Calculated properties

Task: estimate the PBEsol result for Sr₂HfNiO₆ (P4/mmm) (P4/mmm atomic arrangement with 33% mixed pairs) (remark: doubtful).
Answer: energy relative to the Fm-3m order 60.62 meV/atom

Task: estimate the PBEsol result for PtNiAl₂ (Pm-3m) (remark: doubtful).
Answer: energy relative to the Fm-3m order 16.99 meV/atom

Task: estimate the MACE-MPA-0 (machine-learned potential) result for ScCo2Sn (P4/mmm) (P4/mmm order with 67% unlike pairs).
Answer: energy relative to the Fm-3m order 114.6 meV/atom

Task: estimate the r²SCAN result for Ba₂LuBiO₆ (P4/mmm) (P4/mmm atomic arrangement with 67% mixed pairs).
Answer: energy relative to the Fm-3m order 36.34 meV/atom

Task: estimate the SG4 result for Hf6ZrTiN2 (P4/mmm) (P4/mmm order with 33% unlike pairs) (remark: doubtful: it includes the strain energy of another functional's geometry).
Answer: energy relative to the Fm-3m order -7.817 meV/atom

Task: estimate the LDA result for NiTaF₆ (P4/mmm) (P4/mmm atomic arrangement with 67% mixed pairs) (remark: doubtful: it includes the strain energy of another functional's geometry).
Answer: energy relative to the Fm-3m order 135.0 meV/atom

Q: What does TPSS give for Ba₂MgMoO₆ (P4/mmm) (P4/mmm atomic arrangement with 33% mixed pairs) (remark: doubtful: it includes the strain energy of another functional's geometry)?
A: The energy relative to the Fm-3m order is 168.4 meV/atom.

Q: What does HSE06 give for Ba2GdSbO6 (P4/mmm) (P4/mmm order with 67% unlike pairs) (remark: doubtful: it includes the strain energy of another functional's geometry)?
A: The energy relative to the Fm-3m order is 76.69 meV/atom.

Q: What does LDA give for Ba₂CoOsO₆ (P4/mmm) (P4/mmm atomic arrangement with 67% mixed pairs) (remark: doubtful: it includes the strain energy of another functional's geometry)?
A: The energy relative to the Fm-3m order is 23.82 meV/atom.

Q: What does RPA@PBEsol give for MnFe₃ (P4/mmm) (remark: doubtful: it includes the strain energy of another functional's geometry)?
A: The energy relative to the Fm-3m order is -43.65 meV/atom.

Q: What does SCAN+rVV10 give for Ba₂TiSnO₆ (P4/mmm) (P4/mmm atomic arrangement with 67% mixed pairs)?
A: The energy relative to the Fm-3m order is 7.715 meV/atom.

Task: estimate the r²SCAN result for Co₂FeSi (P4/mmm) (remark: doubtful: it includes the strain energy of another functional's geometry).
Answer: energy relative to the Fm-3m order 151.7 meV/atom

Task: estimate the revTPSS result for Cs2LiLuI6 (P4/mmm) (P4/mmm order with 33% unlike pairs) (remark: doubtful: it includes the strain energy of another functional's geometry).
Answer: energy relative to the Fm-3m order 55.80 meV/atom

Q: What does r²SCAN+rVV10 give for TiCo₂Ge (Pm-3m) (remark: doubtful: it includes the strain energy of another functional's geometry)?
A: The energy relative to the Fm-3m order is 193.0 meV/atom.

Task: estimate the PBEsol result for Cs₂KYBr₆ (P4/mmm) (P4/mmm atomic arrangement with 33% mixed pairs).
Answer: energy relative to the Fm-3m order 92.27 meV/atom

Task: estimate the r²SCAN result for HfCo2Ga (P42/mmc) (remark: doubtful: it includes the strain energy of another functional's geometry).
Answer: energy relative to the Fm-3m order 142.4 meV/atom